formula	symmetry	case	functional	surface energy [J/m²]
La2InGe2	P4/mbm	(301) surface	r2SCAN meta-GGA	0.89
FeNiP	Pnma	(110) surface	r2SCAN meta-GGA	1.58
TiW4C5	R-3m	(10-11) surface	r2SCAN meta-GGA	3.73
Nb3Te2Br4	P-1	(10-1) surface	r²SCAN+D4	0.21